Simulation summary

| Crystal | Space group | Case | Theory | Result |
|---|---|---|---|---|
| La4GaNTe | Cmcm | - | r2SCAN+rVV10 | magnetic moment per atom 0.08 μB per atom |
| MgGa$_{2}$TeO$_{6}$ | C2/c | - | r²SCAN | Ga–O nearest-neighbor distance 1.82 Å; Te–O nearest-neighbor distance 1.99 Å; Mg–O nearest-neighbor distance 2.03 Å |
| SrCa3Mn2O8 | P4mm | - | r2SCAN+U | incompressibility 152 GPa |
| BaSrAg$_{2}$ | Fm$\bar{3}$m | - | r²SCAN | electronic DOS at the Fermi energy 0.79 per eV per atom |
| C$_{12}$H$_{10}$CdN$_{2}$O$_{4}$ | I4$_{1}$22 | - | r2SCAN+rVV10 | average Bader volume of N 13.1 Å^3; average Bader volume of H 6.0 Å^3; average Bader volume of Cd 14.8 Å^3; average Bader volume of C 10.3 Å^3; average Bader volume of O 17.6 Å^3 |
| Ti$_{2}$AuIn | Pmmm | - | r²SCAN | maximum spin moment within an atomic sphere 0.85 μB |
| ThRh4B4 | P42/nmc | - | r²SCAN | occupation n_2p per B atom 2.4; normalized first moment of the occupied B 2p projected density of states about E$_{F}$ -4.58 eV |
| UTeSe | Pnma | - | HSE06 | calculated energy gap 0.17 eV |
| CoMn3N4 | I-42m | - | HSE06 | calculated energy gap 0.00 eV |
| Li$_{2}$AuSn$_{2}$ | I4$_{1}$/amd | 119Sn Mössbauer spectroscopy | r²SCAN | δ$_{IS}$ (Sn, rel. to CaSnO$_{3}$ or SnO$_{2}$) 2.00 mm/s; electric quadrupole splitting at the tin nucleus -0.78 mm/s; V$_{zz}$ at the Sn nucleus 8.66 ×10²¹ V/m²; η$_{Q}$(Sn) 0.72 |
| AgAu3 | Cmmm | - | r²SCAN | density of states at the Fermi level with spin-orbit coupling 0.28 per eV per atom |
| (NH$_{4}$)$_{2}$CuCl$_{4}$·2H$_{2}$O | P4$_{2}$/mnm | - | r2SCAN+rVV10 | E$_{f}$ -0.82 eV/atom |
| Sc$_{2}$Fe$_{17}$C$_{2}$ | C2/m | - | r²SCAN | Sc-3d N(E$_{F}$) per eV per Sc atom 0.43; Fe-3d N(E$_{F}$) per eV per Fe atom 0.32; C-2p N(E$_{F}$) per eV per C atom 0.45 |
| K$_{7}$CaGd$_{2}$B$_{15}$O$_{30}$ | R32 | - | r²SCAN | conduction-band density-of-states effective mass 0.65 m0; conduction-band effective DOS at 300 K 1.3e+19 cm^-3; ΔE to next CB (same spin) 0.40 eV; energy offset to the CBM of the other spin channel 0.00 eV; m$_{h}$ 4.0 m0; hole DOS mass m$_{dh}$ 6.6 m0 |
| CrHPO$_{3}$·2H$_{2}$O | P2$_{1}$2$_{1}$2$_{1}$ | - | r2SCAN+U | magnetic moment per atom 0.00 μB per atom |
| CrB-type ThRu | - | 99Ru Mössbauer spectroscopy | r²SCAN | Ru isomer shift relative to Ru metal -0.05 mm/s; quadrupole coupling eQV_zz at the Ru site -0.65 mm/s; V$_{zz}$ at the Ru nucleus -8.38 ×10²¹ V/m²; η$_{Q}$(Ru) 0.40 |
| C$_{11}$H$_{8}$N$_{2}$ | Cc | - | r2SCAN+rVV10 | Bader partial charge averaged over C sites 0.17 e; Bader partial charge averaged over H sites 0.11 e; Bader partial charge averaged over N sites -1.35 e |
| ScHf$_{3}$Co$_{2}$ | Pmc2$_{1}$ | - | r²SCAN | E$_{f}$ -0.21 eV/atom |
| La$_{2}$CoInGa | P4/mmm | - | r²SCAN | product of resistivity and electron mean free path along the least favourable axis 31.7 ×10⁻¹⁶ Ω m² |
| HfNiZn$_{5}$ | P4/mmm | - | r²SCAN | wavelength of the reflectance dip 620 nm; reflectivity at the dip 50 % |
| Ac$_{3}$Ga$_{2}$CrO$_{9}$ | P$\bar{3}$m1 | - | HSE06 | largest unsigned sphere-projected magnetic moment among chromium sites 2.42 μB |
| BaZnAm2O5 | I4/mcm | - | r²SCAN | μ$_{0M}$ 1.07 T |
| MgNiCo$_{5}$O$_{12}$ | P1 | - | r2SCAN+U+rVV10 | K/G 1.74; longitudinal wave speed c$_{L}$ 5.86 km s⁻¹; speed of sound (transverse waves) 3.34 km s⁻¹; v$_{m}$ 3.71 km s⁻¹; Debye temperature (Θ$_{D}$) 518 K; minimum phonon thermal conductivity 1.5 W/(m K) |
| K$_{2}$MnPo$_{2}$ | Ibam | - | r2SCAN+rVV10 | V$_{zz}$ at the K nucleus -0.52 ×10²¹ V/m²; η$_{Q}$(K) 0.08; modulus of the potassium nuclear quadrupole coupling e²Qq/h 0.753 MHz; max. NQR freq. (K) 0.377 MHz; V$_{zz}$ at the Mn nucleus -0.60 ×10²¹ V/m²; η$_{Q}$(Mn) 0.84 |
| C12H11Cl3N3Ru | P-1 | - | r2SCAN+rVV10 shifted to the HSE06 gap | refractive index at 589 nm at 35° to the c axis 1.82; RI at 589 nm (vibration direction 30° from b) 2.01; refractive index at 589 nm for light polarized at 27° to a 2.09 |
| Rb$_{2}$PdPt$_{2}$S$_{4}$ | Fmmm | - | r2SCAN+SOC | r2SCAN+SOC band gap 0.96 eV |
| Ca$_{3}$Sn$_{13}$ | Amm2 | - | r²SCAN | calculated energy gap 0.00 eV |
| Cs3K2AuSb2 | R-3m | - | r2SCAN+rVV10 shifted to the HSE06 gap | calculated E$_{onset}$ − E$_{g}$ 0.21 eV; photon energy hν at the 10 per micron onset of direct absorption 2.38 eV; linear absorption coefficient (direct transitions, 589 nm) 4.0 per μm; theoretical maximum power conversion efficiency of a 0.5 μm thick solar cell from direct absorption 19.4 % |
| Sc2Mn4Co3C3 | C2/c | - | r²SCAN | magnetic moment per atom 0.00 μB per atom |
| CuAu$_{6}$Zn$_{5}$ | Cmmm | - | r²SCAN | Bader partial charge averaged over Cu sites 0.34 e; Bader partial charge averaged over Au sites -0.59 e; Bader partial charge averaged over Zn sites 0.63 e |
| KBaY(BO$_{3}$)$_{2}$ | R3m | - | r²SCAN | effective mass of holes in the a–b plane 1.2 m0; hole mass parallel to the c-axis 42 m0 |
| HfZr$_{4}$N | C2/c | - | r²SCAN | 44 component of the elastic stiffness tensor in Voigt notation 72.7 GPa; 55 component of the elastic stiffness tensor in Voigt notation 60.9 GPa; 66 component of the elastic stiffness tensor in Voigt notation 55.7 GPa; 15 component of the elastic stiffness tensor in Voigt notation 4.0 GPa; 25 component of the elastic stiffness tensor in Voigt notation -1.9 GPa; 35 component of the elastic stiffness tensor in Voigt notation -1.8 GPa |